First-principles data

## orthorhombic CrMo2Ir6Zn3 (Cmmm, No. 65)
LAK results
remark: doubtful: it includes the strain energy of another functional's geometry
ΔE_mix vs. P4/mmm MoIr2Zn and P4/mmm CrIr2Zn: 2.973 meV/atom